crystal, symmetry, system, method, result, lab value
HfSeS2, P21/m, temperature: 300, r2SCAN+rVV10, "lattice thermal conductivity along the most conductive direction at 300 K (BTE, r2SCAN) 20.51 W/(m K); isotopically pure average lattice thermal conductivity at 300 K (r2SCAN, BTE) 10.33 W/(m K); four-phonon (4ph) share of scattering among the phonons responsible for heat transport at 300 K from the Peierls–Boltzmann equation in r2SCAN 6.9 %; thermal-conductivity-weighted median phonon mean free path at 300 K from r2SCAN BTE calculations 75.9 nm; aa component of the lattice thermal conductivity tensor at 300 K (BTE with r2SCAN force constants) 8.49 W/(m K); lattice thermal cond. κ_latt ∥ b (T = 300 K, r2SCAN, Boltzmann eq.) 20.51 W/(m K)", -
Cd2MgAs2, P-3m1, -, HSE06 with spin-orbit coupling, calculated band-gap energy 0.48 eV, -
KH, P63/mmc, -, HSE06, highest Γ-point phonon frequency without LO–TO splitting (HSE06) 810 cm⁻¹; HSE06 I_IR of the most intense line 1889 km/mol per formula unit; total IR intensity per unit volume (HSE06) 62.73 km/mol per Å³; HSE06 intensity of the strongest IR band as a share of the total IR intensity 66 %; wavenumber of the most intense infrared band calculated with HSE06 455 cm⁻¹, -
Tc2PaY2, C2/c, -, PBEsol, density ρ 8.99 g/cm^3; density of states at the Fermi level 0.89 per eV per atom, -
LiMg2Ga4, I4/mmm, (107) surface, r2SCAN, work function φ 3.79 eV, -
Nb8Zr, I4/mmm, -, "r2SCAN, harmonic", lowest optical phonon frequency ω_opt(Γ) in r2SCAN (< 0 if imaginary) 99 cm⁻¹; highest Γ-point phonon frequency without LO-TO splitting (r2SCAN) 215 cm⁻¹; softest cell-doubling zone-boundary phonon in r2SCAN (imaginary frequencies given as negative) 35 cm⁻¹; r2SCAN most negative phonon frequency (0 if no imaginary modes) 0 cm⁻¹; r²SCAN maximum phonon frequency ω_max 215 cm⁻¹; phonon DOS centroid (r2SCAN) 138 cm⁻¹, -
Ta3TiCu3O11, Cc, -, r2SCAN+U, density ρ 7.67 g/cm^3; ΔE vs. competing phases 41 meV per atom, -
C15b Laves phase Ni4MgCa, -, -, r2SCAN, magnetic moment per atom 0.23 μB/atom, -
AcN, Fm-3m, (100) surface, r2SCAN, VBM depth below vacuum 2.63 eV, -
Na2Cs2Se, R-3m, -, PBEsol, shear modulus 5 GPa; Young's modulus E 12 GPa, -
TiMnBa2O6, Fm-3m, -, r2SCAN+U, lowest optical phonon frequency ω_opt(Γ) -73 cm⁻¹, -
Hg2Li(11-24) slab, P6222, -, r2SCAN, work function φ 3.71 eV, -
TiSrTl2Se4(011) slab, P21212, -, r2SCAN+rVV10, VBM depth below vacuum 5.33 eV, -
Sc2NaAsS2, R3m, "start: r²SCAN, carriers: electrons", "G0W0 from r2SCAN, with spin-orbit coupling where it matters, at 300 K", conduction-band density of states mass from G₀W₀ 2.04 m_0, -
AuCo3Fe8(001) slab, P4/nmm, -, r2SCAN, work function φ 4.82 eV, -
FeCuSe2, P-4m2, -, HSEsol, calculated minimum direct energy gap 1.42 eV; density ρ 5.52 g/cm^3; ΔE vs. competing phases 27 meV per atom, "FeCuSe2 (eskebornite, Pm-3m): density 5.35 g/cm³ (directly measured)"